Computed values

crystal, symmetry, system, functional, remark, result
Ti4Si3Ge, Fmmm, "neutral Si vacancy (next to 4 Si and 8 Ti), 32-atom cell", PBE, -, average outward breathing displacement of the defect's nearest neighbours -0.020 Å; maximum host-atom displacement Δr_max 0.068 Å
trigonal ordered In0.5Ga0.5N, "P3m1, no. 156", "neutral Ga monovacancy (V_Ga) (site 1 of 3), 36-atom simulation cell", LDA, -, average outward breathing displacement of the defect's nearest neighbours 0.324 Å; maximum host-atom displacement Δr_max 0.411 Å
TiO2, P6422, "neutral O vacancy, 27-atom cell", PBEsol, -, average outward breathing displacement of the defect's nearest neighbours -0.163 Å; maximum host-atom displacement Δr_max 0.343 Å
Sc3AlN4, C2/m, "neutral Al vacancy, 32-atom cell", r2SCAN, -, average outward breathing displacement of the defect's nearest neighbours 0.180 Å; maximum host-atom displacement Δr_max 0.187 Å
monoclinic indium gallium aluminum nitride In3Ga2AlN6, "Cm, no. 8", "neutral In on the Ga site (In_Ga) (site 2 of 2), 36-atom simulation cell", r2SCAN, -, average outward breathing displacement of the defect's nearest neighbours 0.160 Å; maximum host-atom displacement Δr_max 0.169 Å
BaSrTi2O6, P4mm, "neutral Ti vacancy (6-fold site), 30-atom cell", PBE, -, average outward breathing displacement of the defect's nearest neighbours 0.196 Å; maximum host-atom displacement Δr_max 0.394 Å
monoclinic ordered Sc0.5In0.5N, "P2/m, no. 10", "neutral Sc on the In site (Sc_In) (site 2 of 2), 24-atom simulation cell", PBEsol, -, average outward breathing displacement of the defect's nearest neighbours -0.046 Å; maximum host-atom displacement Δr_max 0.054 Å
HfSeTe, P3m1, "neutral Se-on-Te antisite, 27-atom cell", PBE+D3(BJ), -, average outward breathing displacement of the defect's nearest neighbours -0.033 Å; maximum host-atom displacement Δr_max 0.037 Å
full-Heusler Co2CrSi, -, "neutral Cr on the Co site (Cr_Co), 32-atom simulation cell", LDA, doubtful, average outward breathing displacement of the defect's nearest neighbours -0.010 Å; maximum host-atom displacement Δr_max 0.058 Å
tetragonal YTi2Ga4 intermetallic, "I4/mmm, no. 139", "neutral Ti on the Ga site (Ti_Ga), 28-atom simulation cell", LDA, -, average outward breathing displacement of the defect's nearest neighbours -0.015 Å; maximum host-atom displacement Δr_max 0.150 Å
orthorhombic tantalum tungsten molybdenum selenide Ta2WMoSe8, "Pmm2, no. 25", "neutral Se monovacancy (V_Se) (next to 2 Mo and 1 Ta), 24-atom simulation cell", PBE+D3(BJ), -, average outward breathing displacement of the defect's nearest neighbours -0.111 Å; maximum host-atom displacement Δr_max 0.145 Å
monoclinic titanium vanadium oxide TiV3O8, "Cm, no. 8", "neutral vanadium monovacancy (v_V) (11-fold site), 36-atom simulation cell", PBE, doubtful: the result may have an error that comes from the set-up or the analysis, average outward breathing displacement of the defect's nearest neighbours 0.076 Å
trigonal GaB5N5P, "P3m1, no. 156", "neutral N monovacancy (V_N) (site 1 of 5), 48-atom simulation cell", PBE, -, average outward breathing displacement of the defect's nearest neighbours -0.378 Å; maximum host-atom displacement Δr_max 1.620 Å
Zn2SSe, P3m1, "neutral Zn vacancy (next to 3 S and 1 Se), 36-atom cell", PBEsol, -, average outward breathing displacement of the defect's nearest neighbours -0.070 Å; maximum host-atom displacement Δr_max 0.212 Å
MgZnO2, R-3m, "neutral O vacancy, under -3% of biaxial strain in the (0001) plane ({111} on the underlying cubic axes), 28-atom cell", PBEsol, -, average outward breathing displacement of the defect's nearest neighbours -0.077 Å; maximum host-atom displacement Δr_max 0.231 Å
cubic magnesium copper aluminum oxide MgCuAl4O8, "F-43m, no. 216", "neutral O monovacancy (V_O) (next to 3 Al and 1 Cu), 28-atom simulation cell", PBEsol, -, average outward breathing displacement of the defect's nearest neighbours 0.145 Å; maximum host-atom displacement Δr_max 0.188 Å